DFT results

According to r2SCAN, a (11-20) slab of PtHg2GaPb2 (#166) (7.1 Å film) (remark: doubtful: it includes the strain energy of another functional's geometry) has a surface energy of 0.5 J/m2.

According to PBEsol, the Cu_Ni^{0} defect in NiCuZn2 (#47) (32-atom cell) has a mean outward shift of the defect site's first shell of neighbours of 0.013 Å and a largest shift of a host atom of 0.027 Å.

As measured, undoped Li3Sb (β, Fm-3m) has a band gap of 1.25 eV. At the r²SCAN+D3(BJ) level, the V_Sb^{0} defect in Li3Sb (#225) (64-atom cell) shows a computed widest gap near the Fermi level of 0.943 eV and a computed gap between filled and empty levels of 0.000 eV.

At the r2SCAN level, In substituting for Sn (site 2 of 2) in ZrSn3O8 (Immm) (1 in 6) shows a lattice constant a of 6.481 Å, a lattice constant b of 6.816 Å, a lattice constant c of 6.819 Å, a mean distance from the doped site to its 6 nearest neighbours of 2.153 Å and a change in volume per atom of 1.493 %.

At the PBEsol level, the Rh_Cu^{0} defect (next to 8 Al, 5 Cu and 1 Rh) in RhCu5Al6 (#47) (24-atom cell) shows a mean outward shift of the defect site's first shell of neighbours of 0.004 Å and a largest shift of a host atom of 0.038 Å.

According to TPSS, Hf2VRe3 (#194) has a density of states within about 0.4 eV of the Fermi level of 0.737 states/eV per atom.

According to HSE06@PBE, a (010) slab of ordered Ga0.5Al0.5N (#8) (6.3 Å film) has an electron affinity of 3.3 eV.

According to r2SCAN, As substituting for S in chalcopyrite AgGaS2 (I-42d) (1 in 16) has a lattice constant a of 5.763 Å, a lattice constant c of 10.45 Å, a mean distance from the doped site to its 4 nearest neighbours of 2.482 Å and a change in volume per atom of 0.818 %.

At the MACE-MPA-0+D3(BJ) (machine-learned potential) level, ScSbSe2Te (#160) (remark: without LO-TO splitting) shows a highest zone-center phonon of 237 cm-1.

According to PBEsol, a 2D sheet of Sc4SSe3Te2 has an electron affinity of 5.1 eV.

At the r2SCAN level, HgZnSeTe (P3m1) (remark: doubtful: the gap is so narrow that the bands may be inverted) shows an electron effective mass of 0.03 m_e.

According to EAM (force field), a (001) slab of NiCu2 (#71) (11.2 Å film) has a surface energy of 2.5 J/m2.

According to SevenNet-0 (machine-learned potential), the (11-20) surface of Cd5SeTe4 (R3m) (9.2 Å film) has a surface energy of 0.2 J/m2.

At the PBE level, Au2SnTe3 (#44) shows a density of states within about 0.2 eV of the Fermi level of 0.248 states/eV per atom.

According to PBE0@PBE, a 2D sheet of In2Sb2S3Te3 (#8) (1 layer) (remark: doubtful) has an ionization potential of 5.7 eV.

According to HSEsol, a (010) slab of ordered Sc0.75Al0.25N (#12) (4.7 Å film) has an ionization potential of 4.0 eV.